amorphous In-Ga oxide (In:Ga = 1:5), 12 O atoms (those within 4 Å of the defect) at interstitial H (charge -1; as H on metal; nearest metals Ga at 1.6 Å, Ga at 1.7 Å, Ga at 2.7 Å, Ga at 3.1 Å and Ga at 3.1 Å) by r²SCAN (remark: not checked against measurements; a learned potential made the glass; usually not the lowest form at this charge; without the cell's charged background, about 0.2 eV higher per unit of positive charge) -> initial-state ⟨EB(defect) − EB(no defect)⟩ for the O 1s level of the same atoms -0.26 eV